First-principles data

Crystal & Symmetry & System & Theory & Remark & Result \\
\hline
Sc2Sn5Ge & Amm2 & - & GGA-PBEsol & - & ΔH_f -0.33 eV atom⁻¹ \\
Y6CoBr10 & P-1 & (001) surface, 8.4 Å film & r²SCAN & - & EA 3.71 eV \\
Ti4Co3(0001) surface & P6_3/m & t_film = 10.5 Å & vdW-DF-cx & - & work function 3.59 eV \\
Ba3MgAg2(110) surface & P4/mmm & t_film = 5.7 Å & r²SCAN & - & electronic DOS in a window of about ±0.2 eV centered on the Fermi energy 0.941 states/eV per atom \\
TaFeGa5 & P4/mmm & - & TASK & - & calculated VBM–CBM gap 0.00 eV \\
W2RhCo & I4/mmm & zirconium-on-tungsten substitution (ZrW), 1 of 16 replaced & GGA-PBEsol & - & electronic DOS in a window of about ±0.4 eV centered on the Fermi energy 0.668 states/eV per atom \\
SrBiO3 & R-3 & - & OFR2 & doubtful: it includes the strain energy of another functional's geometry & ΔH_f -1.89 eV atom⁻¹ \\
CaIrFeGe2 & I-4m2 & (100) surface, 6.1 Å film & HSE & - & work function 3.94 eV \\
MnCoPt6Pd2Ni2 & Pm & - & GGA-PBEsol & - & electronic DOS in a window of about ±0.4 eV centered on the Fermi energy 1.224 states/eV per atom; spin polarization near E_F -23.40 %; largest on-site spin moment 3.588 μ_B \\
Ca3Y3AgS8 & R-3m & neutral vacancy on the sulfur sublattice (VS) (5-fold site), 30-atom host supercell, chemical potentials taken from the elemental phases & PET-MAD-S 1.6 (machine-learned potential) & - & formation energy 3.81 eV \\
HfTaSe2Te2 & P-1 & neutral vacancy on the tellurium sublattice (VTe) (next to 1 Hf and 2 Ta), 24-atom host supercell, chemical potentials taken from the elemental phases & rVV10 & doubtful: it relaxed to a cell whose proportions differ from the given one's by over 8% & formation energy 2.14 eV \\
K2NiF4-type Ca2SiO4 & I4/mmm & tin-on-silicon substitution (SnSi), 1 of 9 replaced & HSE & - & a-axis lattice constant 3.615 Å; length of lattice vector c 11.66 Å; doped-site bond distance d_avg, averaged over the 6 nearest neighbours 1.976 Å; change in average atomic volume 3.084 % \\
alpha-AgGaO2 & - & lithium-on-silver substitution (LiAg), 1 of 7 replaced & HSE & doubtful: it includes the strain energy of another functional's geometry & substitution energy E_sub -2.15 eV \\
Pd3Se(110) surface & Cmcm & t_film = 13.6 Å & r²SCAN+SOC & - & electronic DOS in a window of about ±0.2 eV centered on the Fermi energy 0.552 states/eV per atom \\
Sc2AsTe & R-3m & selenium-on-tellurium substitution (SeTe), 1 of 7 replaced & HSE & doubtful: it includes the strain energy of another functional's geometry & substitution energy E_sub -0.75 eV \\
ZrTiSn & P4/nmm & Ta substituting for Zr, 1 in 8 & OFR2 & doubtful: it includes the strain energy of another functional's geometry & substitution energy E_sub 1.47 eV \\
SrCoTeO5 & C2/c & (110) surface, 10.4 Å film & HSE & - & ionization energy 6.05 eV \\
RuRhZnSn & F-43m & neutral vacancy on the tin sublattice (VSn), 32-atom host supercell, chemical potentials taken from the elemental phases & HSE & doubtful: it includes the strain energy of another functional's geometry & formation energy 5.05 eV \\
Y8As4PSe3 & R-3m & neutral arsenic self-interstitial (As_i), 32-atom host supercell, chemical potentials taken from the elemental phases & HSE & doubtful: it includes the strain energy of another functional's geometry & formation energy 3.39 eV \\
α-HGaO2(010) surface & - & t_film = 4.5 Å & HSE & - & ionization energy 9.64 eV \\
Ca2HfIr3 & P6_3/mmc & tungsten-on-hafnium substitution (WHf), x_W = 25% & GGA-PBEsol & - & electronic DOS in a window of about ±0.4 eV centered on the Fermi energy 0.634 states/eV per atom \\
BaMg2Sb2 & C2/c & tellurium-on-antimony substitution (TeSb), 1 of 16 replaced & r²SCAN & doubtful: it includes the strain energy of another functional's geometry & substitution energy E_sub 0.14 eV \\
NbGeAs & P4/nmm & - & HSE12s & - & electronic DOS in a window of about ±0.4 eV centered on the Fermi energy 0.214 states/eV per atom \\
Cu2SiSSe2 & Cmc2_1 & - & GGA-PBEsol & - & ΔH_f -0.33 eV atom⁻¹ \\